Calculated properties

| compound | symmetry | theory | mean Bader effective charge Q$_{B}$ of Sb [e] | mean Bader effective charge Q$_{B}$ of Se [e] | mean Bader effective charge Q$_{B}$ of I [e] | mean Bader effective charge Q$_{B}$ of F [e] |
|---|---|---|---|---|---|---|
| SbSe$_{6}$IF$_{6}$ | P2/c, no. 13 | r2SCAN+rVV10 | 3.39 | 0.14 | 0.16 | -0.73 |